Simulation summary

formula & system & functional & O–H distance for the bond involving the most positive hydrogen atom [angstrom] & vibrational zero-point energy [kJ mol⁻¹] & coordination number of the Cu center \\
\hline
[Cu(C$_2$H$_4$NO$_2$)(H$_2$O)](aq) & distorted T-shaped, singlet, ligand bound by 1 O on N and 1 carbonyl O, protonated at amide N; ligand, in any protonation state: acetohydroxamate & B3LYP-D4/C-PCM with no outer waters & 0.972 & 240.9 & 3 \\